Computed values

Formula  Symmetry  Case  Theory  Remark  E_f [eV/atom]
HfZrS4  P2/m  sheet, 1 layer  SevenNet-l3i5+D3(BJ) (machine-learned potential)  -  -1.6
Zr3TeS2  R32  -  PET-MAD-S 1.6 (machine-learned potential)  -  -1.5
trigonal ordered Sn0.25Si0.75C  P3m1  -  GGA-PBEsol  -  0.1
HfTi2SiO8  Pm  -  revPBE  doubtful: it includes the strain energy of another functional's geometry  -2.8
monoclinic ordered PbS0.75Te0.25  C2/m  -  GGA-PBE  -  -0.5
hexagonal YNiAl  P-62m  -  WC  doubtful: it includes the strain energy of another functional's geometry  -0.6
In3Al3Sb4As2  Cm  -  GGA-PBEsol  -  -0.1
orthorhombic ordered Sc0.6In0.2Al0.2N  Imm2  -  SevenNet-l3i5 (machine-learned potential)  -  -1.3